Calculated properties

compound & space group & system & functional & remark & result \\
\hline
CoNi2Al3 & P4/mmm & - & r2SCAN meta-GGA & - & density of states within about 0.2 eV of the Fermi level 0.441 states/eV per atom; shear modulus (Hill average) 97.34 GPa; Young's modulus (Hill average) 248.1 GPa; elastic constant C11 280.1 GPa; elastic constant C12 122.7 GPa; elastic constant C13 153.4 GPa \\
Ni₆Te₃Se & No. 146 & using the Pd₆Te₃Se cell parameters & r2SCAN meta-GGA & - & density of states within about 0.2 eV of the Fermi level 0.546 states/eV per atom \\
TiPd & P4/nmm & - & DFT (PBEsol) & doubtful: the average over energy may be far from the value at the Fermi level itself, and can even change the other way & density of states within about 0.2 eV of the Fermi level 1.045 states/eV per atom \\
yttrium nitride Y₄N₃ & No. 221 & - & DFT (PBEsol) & - & density of states within about 0.2 eV of the Fermi level 0.359 states/eV per atom \\
titanium telluride Ti₅Te & No. 65 & 12 GPa & SG4 & - & density of states within about 0.2 eV of the Fermi level 1.332 states/eV per atom \\
Ti4Ru3Ag & Pmmm & on the lattice of Ti4Ru3Cu & HSE12s+SOC & - & density of states within about 0.2 eV of the Fermi level 0.522 states/eV per atom \\
Ti-Ir-Pt-Ni compound TiIrPtNi & No. 47 & - & r2SCAN+SOC & - & density of states within about 0.2 eV of the Fermi level 0.766 states/eV per atom \\
Y-Co-Al compound Y₂Co₃Al & No. 166 & - & MS-B86bl & - & density of states within about 0.2 eV of the Fermi level 0.847 states/eV per atom \\
Li-Ag-Al compound LiAgAl₂ & No. 123 & using the PdAgAl₂ cell parameters & DFT (PBEsol) & - & density of states within about 0.2 eV of the Fermi level 0.289 states/eV per atom; mean Fermi velocity 8.872 10⁵ m/s; Drude plasma energy (mean over directions) 6.823 eV; Drude plasma energy (in the basal plane) 6.520 eV; Drude plasma energy (along c) 7.391 eV; resistivity times mean free path, ρλ (mean over directions) 10.55 10⁻¹⁶ Ω m² \\
B2 NiAl & No. 221 & strained +6.75% in shear between [001] and [110] & HSE06 hybrid DFT & - & density of states within about 0.2 eV of the Fermi level 0.298 states/eV per atom; mean Fermi velocity 9.780 10⁵ m/s; energy relative to the unstrained cell 20.62 meV/atom; shear stress 8.260 GPa \\
nickel carbide Ni₂C & No. 189 & using the Ni₂B cell parameters & N12 & - & density of states within about 0.2 eV of the Fermi level 0.406 states/eV per atom \\
CoNi3Ag2 & P2/m & - & DFT (PBEsol) & - & density of states within about 0.2 eV of the Fermi level 1.168 states/eV per atom; spin polarisation near the Fermi level -69.08 %; shear modulus (Hill average) 60.63 GPa; Young's modulus (Hill average) 163.0 GPa; largest spin moment on one atom 1.796 μB; Poisson's ratio (Hill average) 0.344 \\
MgPd2Zn3 & P6/mmm & - & r2SCAN+rVV10 & - & density of states within about 0.2 eV of the Fermi level 0.302 states/eV per atom \\
Ta4WNb & P4/mmm & - & DFT-LDA & - & density of states within about 0.2 eV of the Fermi level 1.153 states/eV per atom \\
Ta-Pt-Rh-Zn compound TaPtRhZn & No. 119 & - & r2SCAN+rVV10 & - & density of states within about 0.2 eV of the Fermi level 0.281 states/eV per atom; mean Fermi velocity 3.200 10⁵ m/s \\
manganese ruthenium rhodium germanide MnRuRhGe & No. 216 & - & DFT (PBEsol) & - & density of states within about 0.2 eV of the Fermi level 0.604 states/eV per atom; mean Fermi velocity 2.261 10⁵ m/s; spin polarisation near the Fermi level 95.21 %; shear modulus (Hill average) 99.15 GPa; Young's modulus (Hill average) 261.1 GPa; elastic constant C11 331.5 GPa \\
Y₃AsTe₂ & No. 164 & -0.75% biaxial strain parallel to (0001) & DFT-LDA & - & density of states within about 0.2 eV of the Fermi level 0.427 states/eV per atom; energy relative to the unstrained cell 0.854 meV/atom; mean in-plane stress, positive in tension -0.737 GPa \\
titanium niobium carbide TiNb₂C₂ & No. 166 & - & DFT-LDA & - & density of states within about 0.2 eV of the Fermi level 0.300 states/eV per atom \\
Y-Ni-Hg-Sn compound YNiHgSn₂ & No. 119 & - & HISS & - & density of states within about 0.2 eV of the Fermi level 0.186 states/eV per atom \\
C₂GeSi₇ & No. 44 & - & TASK & - & density of states within about 0.2 eV of the Fermi level 0.035 states/eV per atom \\
Ni2In3 & P-3m1 & - & BLYP & - & density of states within about 0.2 eV of the Fermi level 0.336 states/eV per atom \\
Pt-Pd compound PtPd & No. 194 & - & HISS & - & density of states within about 0.2 eV of the Fermi level 1.028 states/eV per atom; mean Fermi velocity 4.706 10⁵ m/s \\
Ta4Pd5Au & Cmmm & - & DFT (PBEsol) & - & density of states within about 0.2 eV of the Fermi level 0.601 states/eV per atom; shear modulus (Hill average) 83.16 GPa; Young's modulus (Hill average) 220.9 GPa; Poisson's ratio (Hill average) 0.328; longitudinal speed of sound in a polycrystal 4.614 km/s; transverse speed of sound in a polycrystal 2.332 km/s \\
zirconium titanium palladium oxide ZrTi₂PdO & No. 140 & - & DFT-LDA & - & density of states within about 0.2 eV of the Fermi level 0.848 states/eV per atom \\